DFT results

Within LAK on r²SCAN geometries, an O atom (bonded to 1 In and 2 Ga; 3.44 Å from the defect) at an O vacancy holding one H (charge +1; as H on metal; the missing O was bonded to 1 Ga and 3 Zn; nearest metals Ga at 1.8 Å, Zn at 2.1 Å, Zn at 2.3 Å, Zn at 2.8 Å and Zn at 2.9 Å) in non-crystalline InGaZnO4 formed by cooling at 270 kelvin per picosecond (remark: such values missed their lab check; a learned potential made the glass) is found to have a C_Q(¹⁷O) of 4.22 MHz.